* Ag2ZnIn2S5 [Cm], Si on S's site: r2SCAN, against HSE06's band edges acceptor level above the VBM 1.22 eV, deepest defect level measured from the nearest band edge 0.02 eV